Computed values

formula; system; method; remark; log10(ν / s⁻¹) of the reaction out of the adsorbed state at 250 °C; log10 of the surface reaction rate constant relative to the adsorbed state, k in s⁻¹, T = 250 °C
bare Ru(0001) surface; "reaction Ru(dmbd)(CO)3 → Ru(dmbd)(CO)2* + CO* (Ru(dmbd)(CO)3 = tricarbonyl(2,3-dimethylbutadiene)ruthenium) at a full inhibitor layer of butylphosphonic acid (bound by BuPO3H2 → PC4H10O3* + ½ H2; 5.7 per nm²), less one molecule per cell,, 1.57 nm² slab cell, gas phase at 10 Pa"; transition-state theory on r²SCAN+rVV10; "not checked against measurements; from a constrained structure, not a true saddle; the reference layer relaxed to a lower form; the top may be a constrained point on the way into the layer; with estimated vibrations"; 12.1; -15.8
amorphous SiO2 with 4.1 OH per nm²; "reaction O-H* + Ru(PhEt)(Et-chd) → O-Ru(PhEt)(Et-chd·H)* (Ru(PhEt)(Et-chd) = (1-ethyl-1,4-cyclohexadiene)(ethylbenzene)ruthenium) at a full inhibitor layer of butylphosphonic acid (bound by BuPO3H2 + OH* → PC4H10O3* + H2O; 3.4 per nm²), 1.45 nm² cell, gas at 10 Pa"; transition-state theory on r²SCAN+rVV10; "not checked against measurements; a structure isn't fully relaxed; from a constrained structure, not a true saddle; one patch of a glass that a learned potential made; the slab has a lower form; with estimated vibrations"; 13.0; -49.7
bare W(110) surface; "reaction Mo(NtBu)2(NMe2)2 → Mo(NtBu)2(NMe2)* + NMe2* (Mo(NtBu)2(NMe2)2 = bis(tert-butylimido)bis(dimethylamido)molybdenum) at a full inhibitor layer of pyridine (bound by pyridine → C5H4N* + ½ H2; 4.7 per nm²), less one molecule per cell,, 1.48 nm² slab cell, gas phase at 10 Pa"; transition-state theory on r²SCAN+rVV10; "not checked against measurements; from a constrained structure, not a true saddle; with estimated vibrations"; 9.3; -19.0
NH2/NH-terminated amorphous Si3N4 (4.3 NH2/nm², 4.3 NH/nm²); "reaction N-H* + Hf(NMe2)4 → N-Hf(NMe2)3* + HNMe2 (Hf(NMe2)4 = tetrakis(dimethylamido)hafnium) at a full inhibitor layer of benzotriazole (bound by benzotriazole + NH2* → C6H4N3* + NH3; 3.4 per nm²), 1.16 nm² slab cell, gas phase at 10 Pa"; transition-state theory on r²SCAN+rVV10; "not checked against measurements; from a constrained structure, not a true saddle; its edge-sharing tetrahedra may be unusually reactive; one patch of a glass that a learned potential made; the slab has a lower form; with estimated vibrations"; 8.6; -29.6